DFT results

- In2Al2SbTe3 [Imm2, no. 44]: r²SCAN mass per unit volume 6.024 g cm⁻³, avg. NN distance r_NN 2.883 Å, cell length a 5.992 Å, length of lattice vector b 6.062 Å, lattice constant c 11.96 Å, In–neighbour distance averaged over the 6 closest atoms 3.057 Å
- Al2Fe3Si(10-10) surface [P63/mmc, no. 194], film thickness 4.1 Å: HSE06 density of states within about 0.2 eV of the Fermi energy 0.156 states/eV per atom, DOS spin polarization near E_F 21.34 %, highest spin moment of any atom 2.871 μB
- Rh2LaP2 [P3221, no. 154], Rh_i[0], 30 atoms per supercell: r²SCAN maximum atomic displacement in the host lattice 0.411 Å
- SnAgCl3 [R-3, no. 148]: PBEsol m_h* (harmonic average over directions) 1.257 mₑ, polycrystalline shear modulus in the Voigt-Reuss-Hill approximation 3.85 GPa, isotropic Young's modulus in the Voigt–Reuss–Hill (VRH) scheme 11.08 GPa, elastic stiffness constant C11 42.32 GPa, elastic stiffness constant C12 34.82 GPa
- Al2BP2As [I-4m2], (100) surface, 7.3 Å film: PBEsol+D3 electron affinity (EA) 4.79 eV
- CoTiGe2(1 0 0) surface [P4/nmm, no. 129], film thickness 5.5 Å: HSE06 (remark: doubtful: it includes the strain energy of another functional's geometry) E_surf 2.02 J/m²
- 211 MAX phase AlTi2C, Pb_Al, 25% Pb-doped: SCAN density of states within about 0.4 eV of the Fermi energy 0.370 states/eV per atom
- Li2SrSe2 [P-3m1], neutral Sr vacancy, 30-atom cell: vdW-DF2 (remark: doubtful: the moment doesn't fit the electron count, so bands are partly filled on this k-mesh) net spin magnetisation per cell 0.553 μB, highest spin moment of any atom 0.068 μB
- Ni4Fe [I4/m, no. 87]: EAM (force field) mean atomic volume 11.0 Å³ per atom
- Pd6InSb [P-6m2], neutral N interstitial, 24-atom cell: LAK density of states within about 0.4 eV of the Fermi energy 0.393 states/eV per atom
- AgBaF6(0 1 0) surface [C2/m, no. 12], film thickness 3.8 Å: PBEsol work function φ 7.52 eV
- V5Ti [C2/m, no. 12], Hf_Ti, 1-in-4 replacement: r²SCAN substitution energy 0.44 eV
- PbZnF6 [R-3, no. 148], Au_Zn, 1-in-4 replacement: r²SCAN (remark: doubtful: the result may have an error that comes from the set-up or the analysis) computed largest spacing between adjacent energy levels near the Fermi level 1.012 eV
- MnTiO4 [Cccm, no. 66]: HISS computed largest spacing between adjacent energy levels near the Fermi level 3.851 eV, computed E_LUMO − E_HOMO 3.851 eV, highest spin moment of any atom 2.772 μB
- Ba3Sr4O7 [Immm], Ca substituting for Sr (site 2 of 2), 1 in 8: CAM-B3LYP computed largest spacing between adjacent energy levels near the Fermi level 7.032 eV, computed E_LUMO − E_HOMO 7.032 eV
- Gd2Ti2O7 [Fd-3m], Sr substituting for Gd, 1 in 8: PBEsol substitution energy 3.55 eV
- Cu2HgSnSSe3 [Cm], Ga substituting for Sn, 1 in 4: BEEF-vdW (remark: doubtful: it includes the strain energy of another functional's geometry) substitution energy -0.45 eV
- Fe4Ti3Zr [P4/mmm, no. 123], V_Fe[0], vs. pure elements, 32 atoms/cell: PBEsol energy of formation 1.47 eV
- CuFr2F6 [Fm-3m, no. 225], O_i[0], 36 atoms per supercell: r²SCAN maximum atomic displacement in the host lattice 0.090 Å
- Sc7Y3(0 1 0) surface [C2/m, no. 12], film thickness 4.7 Å: PBEsol density of states within about 0.2 eV of the Fermi energy 3.103 states/eV per atom
- Mo6Ta(11-20) surface [R-3, no. 148], film thickness 11.8 Å: PET-OMat-S (machine-learned potential) E_surf 2.98 J/m²
- NbSe2I2, sheet: SCAN+rVV10 ionization potential (IP) 5.49 eV
- Ba2ScSnO6 [P4/mmm]: r²SCAN cell length a 4.162 Å, lattice constant c 8.296 Å, mass per unit volume 6.174 g cm⁻³, avg. NN distance r_NN 2.233 Å, Sn–neighbour distance averaged over the 6 closest atoms 2.064 Å
- Ti3C2Si [P63/mmc], La substituting for Ti (6-fold site), 16.7% La: LDA density of states within about 0.4 eV of the Fermi energy 0.282 states/eV per atom
- gold(0001) surface [R-3m, no. 166], film thickness 7.1 Å: optPBE-vdW E_surf 0.85 J/m² [measured: Au (Fm-3m): mean surface energy 1.41 J/m² (at melting point, in vacuum, zero creep)]
- AlCu2PtSc4 [R-3m, no. 166], Ni_Cu, 1-in-8 replacement: r²SCAN substitution energy -0.28 eV
- Sn2La6Te3S [P-1, no. 2], V_La[0] (next to 3 Sn and 3 Te), vs. pure elements, 36 atoms/cell: r2SCAN+rVV10 (remark: doubtful: it includes the strain energy of another functional's geometry) energy of formation 4.09 eV
- Ba2Au6SiGe [P4mm]: r2SCAN+D3(BJ) (remark: doubtful: it includes the strain energy of another functional's geometry) excess enthalpy over a mechanical mixture of P4/nmm BaAu3Ge and P4/nmm BaAu3Si -0.963 meV/atom
- HgTl [Pm-3m], (110) surface, 8.0 Å film: HSE03+SOC (remark: doubtful: it includes the strain energy of another functional's geometry) E_surf 0.24 J/m²
- Cu4ZrS4 [I-42m], (001) surface, 16.0 Å film: r²SCAN ionization potential (IP) 5.98 eV
- Pt2Rh(0 0 1) surface [I41/amd, no. 141], film thickness 5.8 Å: PBEsol density of states within about 0.2 eV of the Fermi energy 1.963 states/eV per atom
- SnHgCu2S4 [Pmn21, no. 31]: vdW-DF3-opt1 computed E_LUMO − E_HOMO 0.000 eV